Calculated properties

r2SCAN predicts that beryllium selenide (P42/mnm) has a ρ of 4.045 g/cm3, a mean NN distance of 2.215 Å, a unit-cell parameter a of 6.275 Å, a lattice parameter c of 3.669 Å and an avg. NN distance at the Se site (4 neighbors) of 2.239 Å. When BeSe (sphalerite, F-43m) is measured, the density is 4.315 g/cm³.
r2SCAN gives NbTi2C2 (R-3m) a ρ of 5.677 g/cm3, a mean NN distance of 2.129 Å, a unit-cell parameter a of 3.113 Å, a lattice parameter c of 22.23 Å and an avg. NN distance at the Ti site (3 neighbors) of 2.099 Å.
r2SCAN gives monocalcium gallate (P21/m) a ρ of 5.108 g/cm3, a mean NN distance of 2.013 Å, a unit-cell parameter a of 5.739 Å, a b of 3.931 Å, a lattice parameter c of 7.161 Å and a conventional unit cell angle β of 101.5 °.
r2SCAN gives Mg2Zn2S3Te (P3m1) a ρ of 3.577 g/cm3, a mean NN distance of 2.433 Å, a unit-cell parameter a of 4.027 Å, a lattice parameter c of 13.32 Å and an avg. NN distance at the Mg site (4 neighbors) of 2.531 Å.